Calculated properties

Within HISS, the oxygen vacancy with an added fluorine atom near the interface of SiO2 deposited on the polar faces of GaN (depth 1.2 Å in a-SiO2 from interface 1 with the Ga face (0001) of GaN) (remark: one site in one model; a metastable level in HSE06; the same calculation in HSE06 missed its lab check) is found to have a (+1/0) charge transition level above the VBM of GaN of 3.58 eV.